First-principles data

Q: What does a fit to the RPA's screening (on r2SCAN's bands) give for Mg<sub>2</sub>CdZnS<sub>4</sub> in No. 31?
A: The range-separation parameter of the model dielectric function is 1.22 Å⁻¹.

Task: estimate the a fit to the RPA's screening (on r2SCAN's bands) result for Mg3ZnS4 in Pmn21.
Answer: range-separation parameter of the model dielectric function 1.22 Å⁻¹